Computed values

N_O defect in a-In-Ga-Zn-O with a cation ratio of In:Ga:Zn = 1:4:1, on a threefold-coordinated O site with Ga (1.82, 1.83 Å) and Zn (2.02 Å) neighbors in the pristine host by HISS (remark: a learned potential made the glass; not checked against measurements, and a related check on crystals missed; a single hole may be bound too weakly; one site in one model) → E_CBM - E(0/−) 0.83 eV, E(0/−) - E_VBM 3.11 eV
molecular O2 trapped interstitially in an amorphous In/Ga/Zn oxide, In:Ga:Zn = 3:2:1, site next to a void, relaxing at q = 0 to triplet O2 with one O–In bond of 2.39 Å and no metal bond on the other O by DD-PBE0 (remark: a learned potential made the glass; not checked against measurements, and a related check on crystals missed; one site in one model) → E_CBM - E(0/2−) 1.17 eV, E_CBM - E(0/−) 1.31 eV, E_CBM - E(−/2−) 1.03 eV
single N-for-O substitution in a low-density model of amorphous InGaZnO4 at 4.75 g/cm³, where the host O had one 1.86 Å bond to Ga and three bonds to Zn of 1.96, 2.00 and 2.07 Å by r2SCAN meta-GGA (remark: a learned potential made the glass; not checked against measurements, and a related check on crystals missed; a single hole may be bound too weakly; one site in one model; the holes would rather be in the valence band) → E_CBM - E(+/0) 1.55 eV, E(+/0) - E_VBM -0.47 eV
F_O defect in a-In-Ga-Zn-O with a cation ratio of In:Ga:Zn = 1:3:6, at an O position whose bonds to Zn were 1.97, 1.97, 1.98 and 2.07 Å long before the defect was created by HSE06 (relaxed in HSE06) (remark: a learned potential made the glass; not checked against measurements; one site in one model; the ion has left its site, so it's more like an interstitial near a neutral vacancy) → E_CBM - E(+/−) -0.37 eV
N_O defect in a-In-Ga-Zn-O with a cation ratio of In:Ga:Zn = 2:3:1, site mean by DD-PBE0 (remark: a learned potential made the glass; not checked against measurements, and a related check on crystals missed; a single hole may be bound too weakly) → E_CBM - E(+/0) 1.34 eV, E_CBM - E(0/−) 1.58 eV, E(+/0) - E_VBM 2.32 eV, E(0/−) - E_VBM 2.07 eV
an O vacancy in amorphous Ga-Zn oxide (Ga:Zn = 1:1), 162-atom sample no. 6 by HSE06 (relaxed in HSE06) (remark: a learned potential made the glass; not checked against measurements; the RPA puts such levels lower in energy) → depth of the thermodynamic transition level ε(+2/0) below the CBM, using the most stable site for each charge 0.35 eV
self-trapped holes (a peroxide at charge +2) in amorphous In-Ga oxide (In:Ga = 1:2), on atoms within a few Å of an O site at the top of the valence band, originally bonded to Ga at 1.84 Å, Ga at 1.87 Å, Ga at 1.89 Å by r2SCAN meta-GGA (remark: a learned potential made the glass; not checked against measurements, and a related check on crystals missed; one site in one model) → E_CBM - E(2+/0) 1.81 eV, E(2+/0) - E_VBM 0.17 eV
O2 interstitial in amorphous Ga-Zn oxide with a cation ratio of Ga:Zn = 1:5, at a site beside a void where it rests at charge 0 as a triplet O2 molecule, with O bonded to Zn at 2.29 Å, and O bonded to Zn at 2.44 Å by HISS (remark: a learned potential made the glass; not checked against measurements, and a related check on crystals missed; one site in one model) → E_CBM - E(0/−) 1.29 eV